According to LAK on r2SCAN geometries, an O atom (bonded to 1 Ga and 2 Zn; 3.73 Å from the defect) at interstitial H (charge +1; as a hydroxyl; nearest metals Ga at 2.4 Å, Zn at 2.6 Å, Ga at 2.6 Å, Ga at 3.1 Å and Zn at 3.1 Å) in amorphous InGaZnO4 (remark: such values missed their lab check; a learned potential made the glass) has a ¹⁷O quadrupolar coupling constant C_Q of 4.25 MHz.